Relaxed structures from a DFT study of Co(tmeda)Cl adsorbed on Co(0001)

They can include metastable forms and reference structures, such as a clean host or a free molecule. Learned potentials proposed many of the starting structures, and made any amorphous part.

A slab (C6ClCo101H16N2, net moment 167 μB), relaxed in rev-vdW-DF2 with the first 50 atoms held:
126
Lattice="12.3913 0 0 -6.1956 10.7311 0 0 0 27.5" pbc="T T F"
Co 0 1.431 6
Co 2.478 1.431 6
Co 4.956 1.431 6
Co 7.435 1.431 6
Co 9.913 1.431 6
Co -1.239 3.577 6
Co 1.239 3.577 6
Co 3.717 3.577 6
Co 6.196 3.577 6
Co 8.674 3.577 6
Co -2.478 5.723 6
Co 0 5.723 6
Co 2.478 5.723 6
Co 4.957 5.723 6
Co 7.435 5.723 6
Co -3.717 7.87 6
Co -1.239 7.87 6
Co 1.239 7.87 6
Co 3.717 7.87 6
Co 6.196 7.87 6
Co -4.957 10.016 6
Co -2.478 10.016 6
Co 0 10.016 6
Co 2.478 10.016 6
Co 4.957 10.016 6
Co 1.239 0.715 8.001
Co 3.717 0.715 8.001
Co 6.196 0.715 8.001
Co 8.674 0.715 8.001
Co 11.152 0.715 8.001
Co 0 2.862 8.001
Co 2.478 2.862 8.001
Co 4.957 2.862 8.001
Co 7.435 2.862 8.001
Co 9.913 2.862 8.001
Co -1.239 5.008 8.001
Co 1.239 5.008 8.001
Co 3.717 5.008 8.001
Co 6.196 5.008 8.001
Co 8.674 5.008 8.001
Co -2.478 7.154 8.001
Co 0 7.154 8.001
Co 2.478 7.154 8.001
Co 4.957 7.154 8.001
Co 7.435 7.154 8.001
Co -3.717 9.3 8.001
Co -1.239 9.3 8.001
Co 1.239 9.3 8.001
Co 3.717 9.3 8.001
Co 6.196 9.3 8.001
Co -0.005 1.432 10.042
Co 2.478 1.431 10.038
Co 4.957 1.429 10.035
Co 7.434 1.433 10.044
Co 9.91 1.432 10.044
Co -1.242 3.577 10.043
Co 1.241 3.576 10.041
Co 3.719 3.576 10.042
Co 6.197 3.577 10.042
Co 8.669 3.575 10.039
Co -2.477 5.72 10.028
Co -0.003 5.722 10.034
Co 2.479 5.725 10.041
Co 4.957 5.721 10.042
Co 7.433 5.735 10.046
Co 1.244 7.877 10.028
Co 3.717 7.873 10.041
Co -2.489 10.004 10.042
Co 0 10.013 10.033
Co 2.477 10.02 10.046
Co -3.725 7.877 10.056
Co -1.238 7.873 10.069
Co 6.197 7.874 10.067
Co -4.96 10.012 10.072
Co 4.96 10.014 10.05
Co 3.719 0.729 11.965
Co 6.195 0.721 11.968
Co 8.668 0.718 11.988
Co 11.141 0.733 11.983
Co 1.239 0.753 11.975
Co -0.005 2.873 11.979
Co 2.48 2.867 11.986
Co 4.956 2.859 11.984
Co 7.433 2.861 11.989
Co 9.911 2.87 11.985
Co -1.236 5.018 11.99
Co 1.249 5.003 11.977
Co 3.713 5 11.986
Co 6.188 4.997 11.982
Co 8.67 4.995 11.967
Co -2.487 7.114 12
Co 0.057 7.133 12.019
Co 2.48 7.149 11.982
Co 4.925 7.135 11.975
Co 7.423 7.128 12.035
Co -3.701 9.31 12.045
Co -1.232 9.325 12.02
Co 1.229 9.296 11.989
Co 3.698 9.301 11.98
Co 6.163 9.319 12.036
Co -1.219 7.737 13.799
Cl 7.379 8.598 13.906
H 4.775 0.307 14.431
H -1.014 4.524 14.468
H 0.712 10.111 14.633
H 9.213 5.41 14.692
H 0.402 5.347 15.167
H -2.851 10.256 15.152
C -0.656 5.103 15.333
C -1.785 10.473 15.301
N -1.027 9.21 15.42
N -1.449 6.343 15.463
H 1.022 8.615 15.533
C 0.415 9.53 15.518
C -2.879 5.978 15.583
H -3.51 6.873 15.636
H 4.543 0.358 16.212
H -0.761 4.481 16.244
H 0.618 10.124 16.431
H -3.039 5.356 16.486
H -2.591 8.533 16.635
C -1.491 8.507 16.638
C -0.997 7.077 16.665
H 0.103 7.05 16.68
H -1.152 9.046 17.545
H -1.348 6.567 17.585

A slab (C6ClCo101H16N2, net moment 167.8 μB), relaxed in rev-vdW-DF2 with the first 50 atoms held:
126
Lattice="12.3913 0 0 -6.1956 10.7311 0 0 0 27.5" pbc="T T F"
Co 0 1.431 6
Co 2.478 1.431 6
Co 4.956 1.431 6
Co 7.435 1.431 6
Co 9.913 1.431 6
Co -1.239 3.577 6
Co 1.239 3.577 6
Co 3.717 3.577 6
Co 6.196 3.577 6
Co 8.674 3.577 6
Co -2.478 5.723 6
Co 0 5.723 6
Co 2.478 5.723 6
Co 4.957 5.723 6
Co 7.435 5.723 6
Co -3.717 7.87 6
Co -1.239 7.87 6
Co 1.239 7.87 6
Co 3.717 7.87 6
Co 6.196 7.87 6
Co -4.957 10.016 6
Co -2.478 10.016 6
Co 0 10.016 6
Co 2.478 10.016 6
Co 4.957 10.016 6
Co 1.239 0.715 8.001
Co 3.717 0.715 8.001
Co 6.196 0.715 8.001
Co 8.674 0.715 8.001
Co 11.152 0.715 8.001
Co 0 2.862 8.001
Co 2.478 2.862 8.001
Co 4.957 2.862 8.001
Co 7.435 2.862 8.001
Co 9.913 2.862 8.001
Co -1.239 5.008 8.001
Co 1.239 5.008 8.001
Co 3.717 5.008 8.001
Co 6.196 5.008 8.001
Co 8.674 5.008 8.001
Co -2.478 7.154 8.001
Co 0 7.154 8.001
Co 2.478 7.154 8.001
Co 4.957 7.154 8.001
Co 7.435 7.154 8.001
Co -3.717 9.3 8.001
Co -1.239 9.3 8.001
Co 1.239 9.3 8.001
Co 3.717 9.3 8.001
Co 6.196 9.3 8.001
Co 0 1.431 10.046
Co 2.477 1.432 10.049
Co 4.955 1.432 10.049
Co 7.432 1.431 10.046
Co 9.912 1.43 10.042
Co -1.239 3.578 10.042
Co 1.239 3.578 10.047
Co 3.716 3.578 10.05
Co 6.193 3.579 10.048
Co 8.671 3.579 10.042
Co -2.48 5.726 10.043
Co 0 5.726 10.045
Co 2.478 5.725 10.049
Co 4.955 5.724 10.05
Co 7.432 5.725 10.047
Co -3.719 7.871 10.049
Co -1.241 7.872 10.047
Co 1.238 7.871 10.049
Co 3.716 7.87 10.05
Co 6.194 7.871 10.05
Co -4.958 10.017 10.049
Co -2.48 10.017 10.049
Co -0.002 10.017 10.049
Co 2.477 10.015 10.048
Co 4.955 10.015 10.048
Co 1.235 0.718 11.992
Co 3.715 0.717 11.992
Co 6.195 0.718 11.992
Co 8.671 0.716 11.986
Co 11.15 0.718 11.986
Co -0.003 2.864 11.987
Co 2.474 2.864 11.993
Co 4.955 2.863 11.993
Co 7.433 2.864 11.985
Co 9.912 2.864 11.975
Co -1.242 5.01 11.98
Co 1.236 5.009 11.989
Co 3.715 5.01 11.992
Co 6.195 5.009 11.993
Co 8.671 5.011 11.984
Co -2.481 7.154 11.989
Co -0.003 7.156 11.988
Co 2.475 7.156 11.993
Co 4.954 7.156 11.993
Co 7.434 7.155 11.993
Co -3.72 9.301 11.993
Co -1.241 9.301 11.993
Co 1.237 9.302 11.994
Co 3.715 9.303 11.993
Co 6.193 9.303 11.993
H 10.276 3.042 14.522
H -1.312 6.099 14.82
H 8.609 2.557 14.854
H 8.919 5.056 14.943
H -0.587 4.479 14.985
H 10.221 0.408 15.213
H -0.715 1.442 15.3
C 9.507 3.011 15.315
C -0.936 5.355 15.549
C 9.204 4.416 15.802
C 10.832 1.044 15.88
H -0.085 5.78 16.098
N 10.025 2.162 16.423
H 8.362 4.415 16.511
N -2.004 4.982 16.512
H 8.274 0.958 16.597
H -2.786 6.963 16.617
H 11.217 0.441 16.712
C 8.906 1.615 17.224
C -2.397 6.176 17.288
H 8.29 2.43 17.623
Co -1.267 3.435 17.63
H -1.521 6.561 17.826
H -3.168 5.902 18.018
H 9.312 1.042 18.067
Cl -0.344 3.076 19.477

A slab (C6ClCo101H16N2, net moment 167.8 μB), relaxed in rev-vdW-DF2 with the first 50 atoms held:
126
Lattice="12.3913 0 0 -6.1956 10.7311 0 0 0 27.5" pbc="T T F"
Co 0 1.431 6
Co 2.478 1.431 6
Co 4.956 1.431 6
Co 7.435 1.431 6
Co 9.913 1.431 6
Co -1.239 3.577 6
Co 1.239 3.577 6
Co 3.717 3.577 6
Co 6.196 3.577 6
Co 8.674 3.577 6
Co -2.478 5.723 6
Co 0 5.723 6
Co 2.478 5.723 6
Co 4.957 5.723 6
Co 7.435 5.723 6
Co -3.717 7.87 6
Co -1.239 7.87 6
Co 1.239 7.87 6
Co 3.717 7.87 6
Co 6.196 7.87 6
Co -4.957 10.016 6
Co -2.478 10.016 6
Co 0 10.016 6
Co 2.478 10.016 6
Co 4.957 10.016 6
Co 1.239 0.715 8.001
Co 3.717 0.715 8.001
Co 6.196 0.715 8.001
Co 8.674 0.715 8.001
Co 11.152 0.715 8.001
Co 0 2.862 8.001
Co 2.478 2.862 8.001
Co 4.957 2.862 8.001
Co 7.435 2.862 8.001
Co 9.913 2.862 8.001
Co -1.239 5.008 8.001
Co 1.239 5.008 8.001
Co 3.717 5.008 8.001
Co 6.196 5.008 8.001
Co 8.674 5.008 8.001
Co -2.478 7.154 8.001
Co 0 7.154 8.001
Co 2.478 7.154 8.001
Co 4.957 7.154 8.001
Co 7.435 7.154 8.001
Co -3.717 9.3 8.001
Co -1.239 9.3 8.001
Co 1.239 9.3 8.001
Co 3.717 9.3 8.001
Co 6.196 9.3 8.001
Co 0 1.432 10.042
Co 2.478 1.432 10.048
Co 4.955 1.432 10.05
Co 7.431 1.432 10.047
Co 9.91 1.433 10.041
Co -1.241 3.58 10.042
Co 1.239 3.579 10.045
Co 3.716 3.578 10.049
Co 6.193 3.578 10.05
Co 8.67 3.579 10.047
Co -2.481 5.725 10.049
Co -0.002 5.725 10.047
Co 2.477 5.725 10.049
Co 4.955 5.724 10.05
Co 7.433 5.725 10.05
Co -3.719 7.871 10.049
Co -1.241 7.871 10.049
Co 1.237 7.87 10.049
Co 3.715 7.869 10.048
Co 6.194 7.869 10.048
Co -4.957 10.016 10.046
Co -2.48 10.017 10.049
Co -0.002 10.017 10.049
Co 2.475 10.016 10.045
Co 4.955 10.015 10.043
Co 1.236 0.718 11.988
Co 3.712 0.718 11.993
Co 6.194 0.717 11.993
Co 8.671 0.718 11.984
Co 11.15 0.717 11.975
Co -0.003 2.864 11.98
Co 2.474 2.863 11.991
Co 4.953 2.863 11.993
Co 7.434 2.863 11.992
Co 9.909 2.865 11.982
Co -1.243 5.008 11.989
Co 1.236 5.01 11.988
Co 3.713 5.01 11.993
Co 6.193 5.01 11.993
Co 8.672 5.009 11.993
Co -2.481 7.155 11.993
Co -0.003 7.154 11.993
Co 2.476 7.156 11.994
Co 4.953 7.157 11.993
Co 7.432 7.156 11.993
Co -3.722 9.303 11.992
Co -1.242 9.302 11.992
Co 1.238 9.303 11.992
Co 3.714 9.301 11.986
Co 6.193 9.302 11.987
H 11.468 0.976 14.531
H 9.825 0.383 14.804
H -0.339 4.083 14.817
H 9.961 2.897 14.868
H 0.485 2.517 15.036
C 10.672 0.901 15.293
H 5.37 9.085 15.255
H -5.644 10.218 15.389
C 0.055 3.375 15.572
C 10.254 2.288 15.747
C 5.908 9.769 15.938
H 0.851 3.862 16.149
N 11.2 0.103 16.433
H 9.386 2.238 16.422
N -1.025 2.943 16.495
H -1.943 4.868 16.532
H 3.335 9.513 16.552
H 6.298 9.202 16.793
C -1.531 4.12 17.233
C 3.893 10.219 17.196
H 9.402 0.263 17.557
Co -0.241 1.464 17.67
H -0.709 4.57 17.802
H 10.076 3.804 17.933
H 4.301 9.685 18.062
Cl 0.617 1.184 19.562

A slab (C6ClCo101H16N2, net moment 167.2 μB), relaxed in rev-vdW-DF2 with the first 50 atoms held:
126
Lattice="12.3913 0 0 -6.1956 10.7311 0 0 0 27.5" pbc="T T F"
Co 0 1.431 6
Co 2.478 1.431 6
Co 4.956 1.431 6
Co 7.435 1.431 6
Co 9.913 1.431 6
Co -1.239 3.577 6
Co 1.239 3.577 6
Co 3.717 3.577 6
Co 6.196 3.577 6
Co 8.674 3.577 6
Co -2.478 5.723 6
Co 0 5.723 6
Co 2.478 5.723 6
Co 4.957 5.723 6
Co 7.435 5.723 6
Co -3.717 7.87 6
Co -1.239 7.87 6
Co 1.239 7.87 6
Co 3.717 7.87 6
Co 6.196 7.87 6
Co -4.957 10.016 6
Co -2.478 10.016 6
Co 0 10.016 6
Co 2.478 10.016 6
Co 4.957 10.016 6
Co 1.239 0.715 8.001
Co 3.717 0.715 8.001
Co 6.196 0.715 8.001
Co 8.674 0.715 8.001
Co 11.152 0.715 8.001
Co 0 2.862 8.001
Co 2.478 2.862 8.001
Co 4.957 2.862 8.001
Co 7.435 2.862 8.001
Co 9.913 2.862 8.001
Co -1.239 5.008 8.001
Co 1.239 5.008 8.001
Co 3.717 5.008 8.001
Co 6.196 5.008 8.001
Co 8.674 5.008 8.001
Co -2.478 7.154 8.001
Co 0 7.154 8.001
Co 2.478 7.154 8.001
Co 4.957 7.154 8.001
Co 7.435 7.154 8.001
Co -3.717 9.3 8.001
Co -1.239 9.3 8.001
Co 1.239 9.3 8.001
Co 3.717 9.3 8.001
Co 6.196 9.3 8.001
Co -0.005 1.433 10.04
Co 2.471 1.442 10.026
Co 9.906 1.427 10.049
Co -1.238 3.579 10.045
Co 3.71 3.572 10.029
Co 6.204 3.567 10.043
Co -2.476 5.724 10.043
Co 0 5.725 10.049
Co 2.473 5.726 10.041
Co 4.954 5.721 10.033
Co 7.436 5.724 10.04
Co -3.719 7.865 10.041
Co -1.237 7.871 10.044
Co 1.237 7.872 10.04
Co 3.714 7.869 10.04
Co 6.194 7.868 10.043
Co -4.96 10.017 10.038
Co -2.478 10.011 10.021
Co 2.476 10.025 10.049
Co 4.956 10.014 10.043
Co 4.96 1.43 10.086
Co 7.436 1.437 10.071
Co 1.238 3.58 10.05
Co 8.669 3.576 10.053
Co -0.004 10.031 10.058
Co 1.224 0.713 11.977
Co 3.649 0.677 11.996
Co 8.71 0.689 12.024
Co 11.162 0.711 11.978
Co 2.486 2.848 12.007
Co 0.011 2.86 11.989
Co 4.926 2.915 12.014
Co 7.441 2.9 12.034
Co 9.942 2.88 11.973
Co -1.236 5.016 11.992
Co 1.242 5.006 11.989
Co 3.711 5.021 11.964
Co 6.193 5.024 11.965
Co 8.676 5.025 11.981
Co -2.478 7.158 11.985
Co -0.006 7.156 11.99
Co 2.476 7.151 11.986
Co 4.954 7.151 11.984
Co 7.431 7.153 11.989
Co -3.732 9.287 11.968
Co -1.252 9.304 11.982
Co 1.237 9.269 11.972
Co 3.723 9.288 11.978
Co 6.194 9.296 11.985
Co 6.183 0.692 12.103
Co 4.715 1.445 13.824
Cl 7.614 1.469 13.955
H 5.375 4.673 14.467
H -2.862 9.216 14.472
H 3.122 4.162 14.621
H -0.5 9.347 14.772
H -3.939 10.49 15.096
H 6.619 3.685 15.278
C -3.045 9.893 15.32
H 2.514 2.699 15.407
N 4.639 2.938 15.425
C 5.593 4.065 15.357
N 4.32 0.047 15.504
C 3.268 3.493 15.481
C -0.674 9.932 15.687
H 0.212 10.552 15.867
H -3.218 9.285 16.231
H 5.5 4.701 16.259
H 3.119 4.064 16.419
H -0.821 9.241 16.54
H 6.013 1.9 16.614
C 4.941 2.148 16.642
C 4.101 0.89 16.702
H 3.034 1.149 16.743
H 4.765 2.762 17.549
H 4.33 0.321 17.624

A slab (C6ClCo101H16N2, net moment 167.3 μB), relaxed in rev-vdW-DF2 with the first 50 atoms held:
126
Lattice="12.3913 0 0 -6.1956 10.7311 0 0 0 27.5" pbc="T T F"
Co 0 1.431 6
Co 2.478 1.431 6
Co 4.956 1.431 6
Co 7.435 1.431 6
Co 9.913 1.431 6
Co -1.239 3.577 6
Co 1.239 3.577 6
Co 3.717 3.577 6
Co 6.196 3.577 6
Co 8.674 3.577 6
Co -2.478 5.723 6
Co 0 5.723 6
Co 2.478 5.723 6
Co 4.957 5.723 6
Co 7.435 5.723 6
Co -3.717 7.87 6
Co -1.239 7.87 6
Co 1.239 7.87 6
Co 3.717 7.87 6
Co 6.196 7.87 6
Co -4.957 10.016 6
Co -2.478 10.016 6
Co 0 10.016 6
Co 2.478 10.016 6
Co 4.957 10.016 6
Co 1.239 0.715 8.001
Co 3.717 0.715 8.001
Co 6.196 0.715 8.001
Co 8.674 0.715 8.001
Co 11.152 0.715 8.001
Co 0 2.862 8.001
Co 2.478 2.862 8.001
Co 4.957 2.862 8.001
Co 7.435 2.862 8.001
Co 9.913 2.862 8.001
Co -1.239 5.008 8.001
Co 1.239 5.008 8.001
Co 3.717 5.008 8.001
Co 6.196 5.008 8.001
Co 8.674 5.008 8.001
Co -2.478 7.154 8.001
Co 0 7.154 8.001
Co 2.478 7.154 8.001
Co 4.957 7.154 8.001
Co 7.435 7.154 8.001
Co -3.717 9.3 8.001
Co -1.239 9.3 8.001
Co 1.239 9.3 8.001
Co 3.717 9.3 8.001
Co 6.196 9.3 8.001
Co 0.004 1.432 10.046
Co 2.478 1.436 10.044
Co 4.953 1.427 10.037
Co 7.435 1.435 10.034
Co 9.917 1.43 10.036
Co -1.234 3.573 10.041
Co 1.238 3.582 10.047
Co 3.716 3.579 10.045
Co 6.192 3.578 10.041
Co 8.672 3.572 10.039
Co -2.48 5.702 9.993
Co -0.001 5.734 10.048
Co 2.471 5.725 10.041
Co 4.953 5.721 10.043
Co 7.435 5.725 10.041
Co -3.725 7.894 10.047
Co -1.239 7.873 10.049
Co 3.711 7.867 10.034
Co 6.191 7.868 10.039
Co 0.027 10.01 10.046
Co 4.96 10.019 10.036
Co 1.228 7.894 10.088
Co -4.944 10.012 10.063
Co -2.492 10.007 10.062
Co 2.463 10.007 10.071
Co -2.515 7.072 11.938
Co 1.233 0.735 11.98
Co 3.725 0.736 11.979
Co 6.192 0.74 11.961
Co 8.686 0.741 11.96
Co 11.155 0.721 11.979
Co -0.002 2.872 11.99
Co 2.473 2.874 11.986
Co 4.953 2.869 11.985
Co 7.427 2.869 11.977
Co 9.916 2.869 11.979
Co -1.243 5.001 11.971
Co 1.228 5.021 11.989
Co 3.71 5.01 11.989
Co 6.188 5.005 11.987
Co 8.66 4.986 11.974
Co 2.473 7.141 11.973
Co 4.948 7.147 11.974
Co 7.415 7.136 11.979
Co -0.027 7.16 12.03
Co -1.205 9.339 11.997
Co 3.739 9.294 11.957
Co 6.184 9.3 11.974
Co -3.727 9.308 12.14
Co 1.274 9.317 12.19
Co -2.102 8.23 13.765
H 8.938 0.613 14.29
H 0.581 7.193 14.473
H 3.722 9.194 14.52
Cl -3.935 9.376 14.473
H 7.183 0.841 14.582
H -0.953 5.453 14.59
N 1.643 9.555 14.597
H 2.741 7.74 14.8
C 8.067 0.255 14.869
H -0.41 9.675 14.926
C 2.834 8.807 15.043
H -2.519 5.662 15.421
C 0.201 7.654 15.404
C 0.456 9.158 15.38
C -1.446 5.89 15.471
N -1.251 7.358 15.471
H 8.279 0.419 15.947
H 2.986 8.928 16.136
H 0.714 7.17 16.259
H -1.015 5.447 16.389
H 0.569 9.54 16.417
C -1.844 7.91 16.711
H -1.774 9.004 16.717
H -2.905 7.636 16.75
H -1.325 7.501 17.598

A slab (C6ClCo101H16N2, net moment 167.3 μB), relaxed in rev-vdW-DF2 with the first 50 atoms held:
126
Lattice="12.3913 0 0 -6.1956 10.7311 0 0 0 27.5" pbc="T T F"
Co 0 1.431 6
Co 2.478 1.431 6
Co 4.956 1.431 6
Co 7.435 1.431 6
Co 9.913 1.431 6
Co -1.239 3.577 6
Co 1.239 3.577 6
Co 3.717 3.577 6
Co 6.196 3.577 6
Co 8.674 3.577 6
Co -2.478 5.723 6
Co 0 5.723 6
Co 2.478 5.723 6
Co 4.957 5.723 6
Co 7.435 5.723 6
Co -3.717 7.87 6
Co -1.239 7.87 6
Co 1.239 7.87 6
Co 3.717 7.87 6
Co 6.196 7.87 6
Co -4.957 10.016 6
Co -2.478 10.016 6
Co 0 10.016 6
Co 2.478 10.016 6
Co 4.957 10.016 6
Co 1.239 0.715 8.001
Co 3.717 0.715 8.001
Co 6.196 0.715 8.001
Co 8.674 0.715 8.001
Co 11.152 0.715 8.001
Co 0 2.862 8.001
Co 2.478 2.862 8.001
Co 4.957 2.862 8.001
Co 7.435 2.862 8.001
Co 9.913 2.862 8.001
Co -1.239 5.008 8.001
Co 1.239 5.008 8.001
Co 3.717 5.008 8.001
Co 6.196 5.008 8.001
Co 8.674 5.008 8.001
Co -2.478 7.154 8.001
Co 0 7.154 8.001
Co 2.478 7.154 8.001
Co 4.957 7.154 8.001
Co 7.435 7.154 8.001
Co -3.717 9.3 8.001
Co -1.239 9.3 8.001
Co 1.239 9.3 8.001
Co 3.717 9.3 8.001
Co 6.196 9.3 8.001
Co -0.005 1.431 10.042
Co 2.478 1.43 10.038
Co 4.953 1.43 10.034
Co 7.435 1.418 10.013
Co 1.231 3.576 10.033
Co 6.193 3.587 10.03
Co -2.466 5.731 10.007
Co 0.004 5.725 10.037
Co 7.421 5.725 10.025
Co -3.716 7.873 10.037
Co -1.236 7.874 10.044
Co 1.24 7.867 10.041
Co 3.719 7.87 10.041
Co 6.194 7.874 10.034
Co -4.958 10.017 10.044
Co -2.479 10.015 10.046
Co -0.001 10.012 10.043
Co 2.481 10.015 10.044
Co 4.954 10.022 10.044
Co 9.906 1.452 10.075
Co -1.263 3.572 10.071
Co 3.712 3.6 10.071
Co 8.682 3.57 10.068
Co 2.502 5.712 10.075
Co 4.938 5.71 10.079
Co 1.236 0.71 11.982
Co 3.715 0.714 11.985
Co 6.176 0.698 11.979
Co 8.652 0.696 11.981
Co 11.155 0.702 11.982
Co 2.469 2.847 11.962
Co 4.953 2.848 11.963
Co 7.373 2.808 11.975
Co 0.006 2.862 11.968
Co -1.235 5.036 11.975
Co 1.225 5.011 11.96
Co 6.235 4.999 12.011
Co 8.694 5.093 11.959
Co -2.475 7.181 11.975
Co 0.002 7.16 11.985
Co 2.475 7.165 11.975
Co 4.967 7.162 11.97
Co 7.427 7.173 11.969
Co -3.72 9.303 11.99
Co -1.242 9.302 11.994
Co 1.234 9.297 11.986
Co 3.718 9.298 11.984
Co 6.194 9.299 11.987
Co 9.911 2.86 12.153
Co 3.735 5.008 12.195
Co 8.171 3.898 13.756
H 6.057 6.038 14.315
H 1.623 4.286 14.43
Cl 10.024 2.827 14.51
H 2.823 2.958 14.485
N 3.649 4.915 14.518
H 5.235 3.534 14.562
H 2.295 6.523 14.663
H 4 7.003 14.778
C 2.576 3.96 14.872
H 8.279 6.671 14.863
C 3.274 6.234 15.073
C 4.897 4.404 15.153
C 6.011 5.44 15.246
N 7.363 4.848 15.446
C 8.308 5.964 15.704
H -3.065 5.565 15.799
H 2.46 3.9 15.974
H 5.814 6.136 16.086
H 4.641 4.048 16.171
H 3.203 6.19 16.179
H 6.768 3.039 16.393
C 7.376 3.927 16.605
H 8.029 6.491 16.637
H 8.408 3.603 16.788
H 6.986 4.435 17.508
